DFT results

Compound  Space group  System  Functional  Result
HfCr  P6̄m2, no. 187  -  DFT (LDA)  calculated electronic band gap 0.0 eV
HfSnSe3Te  Cm  +3% biaxial strain in the (100) plane, other dimensions held  PBE+D3(BJ)  DOS near E_F (about ±0.2 eV) 0.364 states/eV per atom; half-trace of the in-plane stress tensor (compression negative) 2.935 GPa